Calculated properties

Formula  Method  Remark  Reaction enthalpy Δ<sub>r</sub>H at T = 298 K [kJ/mol]
the gas-phase reaction Al(CH3)BrCl → AlBrCl + CH3  rev-vdW-DF2//PBE0-D3(BJ)  not checked against measurements  326.0
gas-phase reaction SiH2F2 → SiHF2 + H  optB88-vdW//PBE0-D3(BJ)  not checked against measurements  386.8